DFT results

[PET-MAD-S 1.6+D3(BJ) (machine-learned potential)] HLi₂PS₄ in P1, No. 1, uniaxial [100] strain of -3%, laterally clamped: E_strain = 2.254 meV per atom, axial stress under uniaxial loading (tensile positive) = -1.365 GPa
[SevenNet-0 (machine-learned potential)] As₃B₅InP₃ in Cm, No. 8, [100]–[010] shear strain: +4.5%: E_strain = 3.626 meV per atom, shear stress = 1.760 GPa
[MACE-MPA-0 (machine-learned potential)] GeSi₅ in P2/c, No. 13, +3% equibiaxial strain in (001), other strain components zero: E_strain = 20.64 meV per atom, mean in-plane stress (negative in compression) = 5.014 GPa
[PET-OMat-S (machine-learned potential)] Hf₆PtSn in P-3, No. 147, +3% biaxial strain parallel to (0001): E_strain = 21.11 meV per atom, mean in-plane stress (negative in compression) = 5.244 GPa
[PBEsol] Fe₅Sn in P-3m1, No. 164, -3% biaxial strain parallel to (0001) (remark: doubtful): E_strain = 28.17 meV per atom
[EAM (force field)] Co₂Fe₅Ni in I4/mmm, No. 139, -2% biaxial strain parallel to (001): E_strain = 3.582 meV per atom, mean in-plane stress (negative in compression) = -2.414 GPa
[GFN1-xTB (tight binding)] AlGaIn₆N₈ in P3m1, No. 156, +2.4% biaxial strain parallel to (0001): E_strain = 8.425 meV per atom, mean in-plane stress (negative in compression) = 3.417 GPa
[MACE-MPA-0 (machine-learned potential)] CaGe4O9 in C2, -1% biaxial strain in the (010) plane: E_strain = 1.666 meV per atom, mean in-plane stress (negative in compression) = -2.130 GPa
[PBEsol] Ge7S2SeTe4 in R3m, +1.6% biaxial strain in the (0001) plane, other dimensions held: E_strain = 4.711 meV per atom, mean in-plane stress (negative in compression) = 2.059 GPa
[MACE-MPA-0 (machine-learned potential)] AgGaO₈Se₂ in C2/m, No. 12, uniaxially strained by +3.6% along [001]: E_strain = 2.135 meV per atom, axial stress under uniaxial loading (tensile positive) = 1.247 GPa
[r2SCAN] hafnium dioxide in Pmn2₁, No. 31, [100]–[010] shear strain: +3.38%: E_strain = 3.614 meV per atom, shear stress = 3.050 GPa
[r2SCAN] Hf2ZrVMn2Si4 in Cm, +0.8% uniaxial strain along [010]: E_strain = 0.578 meV per atom, axial stress under uniaxial loading (tensile positive) = 1.419 GPa
[HSE12s+SOC] IrTi in P4/mmm, No. 123, uniaxially strained by -1.6% along [001] (remark: doubtful): E_strain = 3.897 meV per atom
[MACE-MPA-0 (machine-learned potential)] Fe₂Ni₉Pt in Cmmm, No. 65, uniaxially strained by +3% along [001]: E_strain = 5.161 meV per atom, axial stress under uniaxial loading (tensile positive) = 5.072 GPa
[PBEsol] AlCa₄Ni₄ in C2/m, No. 12, +1.5% biaxial strain parallel to (010): E_strain = 2.847 meV per atom, mean in-plane stress (negative in compression) = 1.474 GPa
[PET-OMat-S (machine-learned potential)] Ge₇SiSn₈ in P3m1, No. 156, +1.5% equibiaxial strain in (11-20), other strain components zero: E_strain = 4.337 meV per atom, mean in-plane stress (negative in compression) = 1.499 GPa
[rigid-ion Morse (force field)] delafossite copper(I) aluminate in R-3m, No. 166, uniaxially strained by +2% along [0001]: E_strain = 8.828 meV per atom, axial stress under uniaxial loading (tensile positive) = 13.83 GPa
[MACE-MPA-0 (machine-learned potential)] Ca₂CoRuSn₄ in Amm2, No. 38, +0.5% biaxial strain parallel to (001): E_strain = 0.499 meV per atom, mean in-plane stress (negative in compression) = 0.730 GPa
[r2SCAN+D3(BJ)] Hf₂S₄Se₂Ti in Cm, No. 8, -0.5% biaxial strain parallel to (001): E_strain = 0.690 meV per atom, mean in-plane stress (negative in compression) = -0.863 GPa
[PBEsol] Cd2Ge3O8 in C2/m, +2.4% uniaxial strain along [100]: E_strain = 2.994 meV per atom, axial stress under uniaxial loading (tensile positive) = 3.538 GPa
[PET-MAD-S 1.6+D3(BJ) (machine-learned potential)] Al₂AsBiH₂Rb₂ in Pm, No. 6, uniaxially strained by -0.8% along [010]: E_strain = 0.315 meV per atom, axial stress under uniaxial loading (tensile positive) = -0.482 GPa
[SevenNet-0 (machine-learned potential)] TaNbSi3C5 in P3m1, +2% uniaxial strain along [1-100], other dimensions held: E_strain = 4.474 meV per atom, axial stress under uniaxial loading (tensile positive) = 6.044 GPa
[rigid-ion Morse (force field)] brookite titania, uniaxially strained by +1.5% along [100]: E_strain = 1.938 meV per atom, axial stress under uniaxial loading (tensile positive) = 3.862 GPa
[r2SCAN] chalcopyrite CdGeAs2 in I-42d, +1.5% biaxial strain in the (110) plane: E_strain = 3.911 meV per atom, mean in-plane stress (negative in compression) = 1.678 GPa
[r2SCAN] CuAl2-type AgIn₂, uniaxially strained by +1.5% along [001] (remark: doubtful: the k-mesh, or the interpolation on it, may be too coarse): E_strain = 1.023 meV per atom, axial stress under uniaxial loading (tensile positive) = 0.996 GPa
[r2SCAN+D3(BJ)] C₁₀H₁₀F₆ClN₂P in C2/m, No. 12, [100]–[010] shear strain: +1.5%: E_strain = 0.009 meV per atom, shear stress = 0.019 GPa
[r2SCAN] BiPd₅Zn in P4/mmm, No. 123, +3% equibiaxial strain in (001), other strain components zero: E_strain = 24.81 meV per atom, mean in-plane stress (negative in compression) = 7.062 GPa
[PET-MAD-S 1.6 (machine-learned potential)] Cu₂TaW₃ in Cmmm, No. 65, uniaxially strained by -1.5% along [010]: E_strain = 2.720 meV per atom, axial stress under uniaxial loading (tensile positive) = -3.800 GPa
[rev-vdW-DF2] La2Te2S in R-3m, +1.5% biaxial strain in the (0001) plane: E_strain = 2.695 meV per atom, mean in-plane stress (negative in compression) = 0.833 GPa
[SevenNet-0 (machine-learned potential)] Ti3VO8 in Immm, +1.5% biaxial strain in the (100) plane, other dimensions held: E_strain = 5.079 meV per atom, mean in-plane stress (negative in compression) = 4.890 GPa
[PET-MAD-S 1.6 (machine-learned potential)] In₂Te in Fmm2, No. 42, [100]–[010] shear strain: +1.8%: E_strain = 0.712 meV per atom, shear stress = 0.401 GPa
[PET-MAD-S 1.6 (machine-learned potential)] Ag₂As₂Ba in I4/mmm, No. 139, uniaxially strained by +1.6% along [001]: E_strain = 1.068 meV per atom, axial stress under uniaxial loading (tensile positive) = 0.942 GPa